Reacted CO2 (inserted into a surface Si-Si bond) on (2×1)-reconstructed Si(100) surface with each dimer atom capped by one H (surface concentration Γ = 0.85 nm⁻²) was studied in r2SCAN on r2SCAN+rVV10 geometries (remark: other products may be lower), where its E_vac(with adsorbate) − E_vac(without adsorbate) equals 0.68 eV.
Within ωB97M-V/C-PCM//B3LYP-D4 with no outer waters, the aqueous ligand substitution [Ta(C₃H₂O₄)(OH)₃(H₂O)] + C₃H₄O₄ → [Ta(C₃H₂O₄)(C₃H₃O₄)(OH)₂(H₂O)] + H₂O (ligand, in any protonation state: malonate) (remark: not checked against measurements, and ωB97M-V/SMD's mean absolute error on binding constants is 8.1 log units) is found to have a logarithm of the equilibrium constant (log_10 K) at 25 °C of -2.5.
gas-phase dissociative electron capture by [ZrCl₄(thf)] producing [ZrCl₄]⁻ and neutral tetrahydrofuran (thf: tetrahydrofuran) was studied in r2SCAN-D4//ωB97X-D3(BJ) (remark: not checked against measurements), where its thermochemical threshold at 0 K equals -0.62 eV.
Within DD-PBE0 on HSE06 geometries, W at an interstitial site in 4H-carborundum (space group #186) (4H polytype, charge +3, spin 1/2, about Cs symmetry, nucleus: Si with 4 C at 1.83 to 1.99 Å and 1 W at 2.50 Å, 2.5 Å from the atom with the most spin, mean of 2 alike) is found to have a Voronoi atomic spin population ρ of 0.026 electrons.
Substitutional Al on the Mo sublattice paired with a single Mo vacancy in MoAl₅ (space group #167) was studied in RPBE + transition-state theory with r2SCAN vibrations (remark: the same calculation in r2SCAN missed its lab check on diffusion in compounds), where its log10 of the defect diffusivity in the basal plane in cm²/s at 300 °C equals -32.4.
Within PBEsol on HSE06 geometries, Fe at an interstitial site in quartz (silicon(IV) oxide) (space group #154) (charge state +1, total spin 3/2, approximate point group C2) is found to have a sum of Fe atomic spin populations of 2.87 electrons, a sum of O atomic spin populations of 0.13 electrons and a sum of Si atomic spin populations of -0.01 electrons.
Within r²SCAN, Mn on Zr's site in monoclinic ZrO2 (space group P21/c) (in its lowest form at each charge) (remark: not checked against measurements) is found to have a relaxation volume ΔV_rel of the 0 charge state of -5.4 Å3.
Mo(CO)6 adsorbed on a full inhibitor layer of pivalic acid (bound by tBuCOOH + OH* → C5H9O2* + H2O; 3.6 per nm²) on amorphous Al₂O₃ film surface with an areal OH density of 7.2/nm² (1.11 nm² supercell, gas pressure 10 Pa) was studied in transition-state theory on r2SCAN+rVV10 (remark: not checked against measurements; one patch of a glass that a learned potential made; the slab has a lower form; with estimated vibrations), where its log10(equilibrium coverage) of the molecularly adsorbed species at 250 °C, as a fraction of sites and with reactions neglected equals -9.8.
Within r2SCAN with semicore states, a Zn atom (bonded to 4 O at 1.88 to 2.18 Å) in amorphous In-Ga-Zn oxide (In:Ga:Zn = 1:3:2) (defect-free, quenched sample 5) (remark: such values missed their lab check; a learned potential made the glass; the sign means little, as η is near 1) is found to have a zinc-67 quadrupolar coupling C_Q of 27.9 MHz.
Within r2SCAN+rVV10, the reaction Zr(NMe2)4 → C8H23N4Zr* + H* (by C-H scission; Zr(NMe2)4 = tetrakis(dimethylamido)zirconium) at a full inhibitor layer of aniline (bound by aniline → C6H6N* + ½ H2; 2.0 per nm²) on bare W(110) (1.48 nm² cell) is found to have a q_Bader of the reacting W atom at the transition state of 0.20 e, a q_Bader of the reacting C atom at the transition state of 0.25 e and a q_Bader of the reacting H atom at the transition state of -0.21 e.
Within DD-RSH-CAM, Ru on Al's site in AlSb (space group F-43m) is found to have a closest ruthenium–antimony distance, charge state +1 of 2.56 Å, a Ru dopant offset from the lattice site at q = +1 of 0.10 Å, a closest ruthenium–antimony distance, charge state 0 of 2.58 Å, a Ru dopant offset from the lattice site at q = 0 of 0.06 Å, a closest ruthenium–antimony distance, charge state -1 of 2.59 Å and a Ru dopant offset from the lattice site at q = -1 of 0.02 Å.
Within PBE0-D3(BJ)//ωB97X-D3(BJ), the gas-phase dissociative electron attachment e⁻ + SnH2Br → SnH2⁻ + Br (remark: not checked against measurements) is found to have a thermochemical threshold at 0 K of 1.20 eV.
the gas-phase dissociative ionization e⁻ + AlMe2(tBu) → AlMe2 + tBu⁺ + 2 e⁻ was studied in ωB97M-V//ωB97X-D3(BJ) (remark: not checked against measurements), where its thermochemical threshold at 0 K equals 9.65 eV.
Within rev-vdW-DF2, MoO₂(C₂H₅)Br* → MoO₂(C₂H₄)Br* + H* on Mo(110) is found to have a stretched C-H bond length in the TS geometry (bond breaking) of 1.48 Å, a magnitude of the imaginary frequency at the transition state in the rigid-slab approximation of 806 cm-1, a net adsorbate charge at the transition state from Bader analysis of -2.64 e and a ZPE difference between transition state and initial state of -0.18 eV.
the gas-phase protolysis MoH2Cp2 + CH3OH → MoH2(CH3O)Cp + CpH was studied in transition-state theory with Eckart tunneling on PBE0-D3(BJ)//ωB97X-D3(BJ) (remark: the same calculation in ωB97M-V missed its lab check on rates), where its log₁₀[k∞(100 °C)/(cm³ molec⁻¹ s⁻¹)] equals -36.3, its log₁₀[k∞(200 °C)/(cm³ molec⁻¹ s⁻¹)] equals -31.7, its log₁₀[k∞(300 °C)/(cm³ molec⁻¹ s⁻¹)] equals -28.7 and its log₁₀[k∞(400 °C)/(cm³ molec⁻¹ s⁻¹)] equals -26.5.
tetragonal (P42/nmc) Hf0.5Zr0.5O2 with Gd on 6.25% of the cation sites, Sc on 6.25% of the cation sites and compensating vacancies on 3.12% of the O sites (stress-free, one quasi-random Hf14Zr14Gd2Sc2O62 cell) was studied in PBEsol (remark: the same calculation in r2SCAN+rVV10 missed its lab check; the tetragonal cell is distorted, and is tetragonal only on average), where its ⟨ε^S⟩, static relative permittivity equals 36.1, its smallest principal value of εr^S (static) equals 23.0, its intermediate principal static κ at fixed strain equals 37.5 and its largest principal static dielectric constant at fixed strain equals 47.7.